DFT results

We ran DD-RSH-CAM on Ta_Al in alpha-Al2O3 and found that its distance from the Ta atom to its nearest neighbour, O (charge -1) is 2.11 Å, its displacement of the Ta atom from the lattice site (charge -1) is 0.03 Å, its distance from the Ta atom to its nearest neighbour, O (charge -2) is 2.11 Å, its displacement of the Ta atom from the lattice site (charge -2) is 0.17 Å, its distance from the Ta atom to its nearest neighbour, O (charge -4) is 2.13 Å and its displacement of the Ta atom from the lattice site (charge -4) is 0.41 Å. When the gas-phase dissociative ionization e⁻ + ZnH(NEtMe) → Zn(NEtMe)⁺ + H + 2 e⁻ is calculated with PBE0-D3(BJ)//ωB97X-D3(BJ) (remark: not checked against measurements), the thermochemical threshold energy at 0 K is 10.40 eV. When polar orthorhombic (Pca21) Hf0.25Zr0.75O2 with uncompensated vacancies on 4.69% of the O sites (stress-free, one quasi-random Zr24Hf8O61 cell, uniform polarization reversal through the tetragonal structure) is calculated with r2SCAN+rVV10 (remark: this method missed its lab check; real films switch at far lower fields), the intrinsic coercive field from the path's steepest slope (forward) is 12.6 MV/cm and the intrinsic coercive field from the path's steepest slope (backward) is 12.8 MV/cm. We ran r2SCAN on HSE06 geometries on N_O in monoclinic InGaZnO4 [P2/m] (Ga and Zn ordered in rows, charge 0, spin 1/2, on the O site with 2 Ga and 2 Zn at a mean 2.03 Å, about Cs symmetry, nucleus: Zn with 1 N at 1.98 Å and 3 O at 1.98 to 2.00 Å, 1.98 Å from the atom with the most spin) and found that its quadrupole coupling eQVzz/h of ⁶⁷Zn is -11.9 MHz and its net spin on the atom (in its Voronoi cell) is 0.007 electrons.